r²SCAN ΔSCF on r²SCAN+rVV10 geometries gives a Br atom (bonded to 3 Cu of the surface) of adsorbed atomic Br on clean Cu(111) (at a coverage of 1.14/nm²) (remark: not checked against measurements) a Br 3d5/2 BE shift (after adding the work function of the surface without adsorbates, reference: Br attached to H in HBr vapor) of -3.77 eV, a Br 3d5/2 initial-state shift vs. H-bound Br in HBr(g), adsorbate-free surface work function added of 0.24 eV and a screening term in ΔEB(Br 3d5/2) relative to H-bound Br in HBr(g), with the adsorbate-free work function φ added to the Fermi-referenced EB of -4.01 eV.
HSE06 ΔSCF on r²SCAN+rVV10 geometries gives a Br atom (bonded to Hf of the surface; accepting 2 H bonds from O) of reacted HBr (split into Br (on Hf) and H (on O)) on hydroxylated monoclinic HfO2 (-111) facet with 2.3 terminal OH and 2.3 μ-OH groups per nm² (at a coverage of 0.76/nm²) (remark: not checked against measurements; other products may be lower) a Br 3d5/2 binding energy shift relative to Br bonded to H in gas-phase HBr of -3.61 eV.
RPBE ΔSCF on r²SCAN+rVV10 geometries gives a Br atom (in Br2Si; bonded to Si) of reacted SiBr4 (split into Br2Si (on O and Ru) and 2 × Br (on Ru)) on (2×2)-O/Ru(0001) (0.25 ML, hcp hollow) (at a coverage of 0.99/nm²) (remark: not checked against measurements; other products may be lower) a Br 3d5/2 BE shift (after adding the work function of the surface without adsorbates, reference: Br attached to Si in SiBr4 vapor) of -2.58 eV.